Al2SiTe in I-42d, gap: HSE06, wavelength: 1550, thickness: 500
functional: r2SCAN with spin-orbit coupling, by independent particles and with the shift to HSE06's gap, at 1550 nm
refractive index at 1550 nm including spin-orbit coupling (for photon energies below the direct gap): 3.11
SOC-included birefringence at 1550 nm (if the photon energy is less than the direct gap): 0.021